Computed values

Within HSE06//r2SCAN+rVV10, a rearranged form of α-cristobalite SiO2(101) with NH2, after replacing 1.2 NH2 per nm² by F (1.63 nm² cell) (remark: the surface is metastable, as it has a lower form) is found to have a ΔE_vac vs. the unmodified surface (referenced to the potential deep in the slab) of 0.65 eV.
Within HSE06//r2SCAN+rVV10, initially bare 4H-SiC(11-20), after adsorbing 14.9 HF per nm² (1.07 nm² cell) (remark: a rebuilt layer, which a real surface needn't reach; r2SCAN+rVV10 missed its lab check on level shifts) is found to have a ΔE_vac vs. the unmodified surface (referenced to the potential deep in the slab) of 0.60 eV.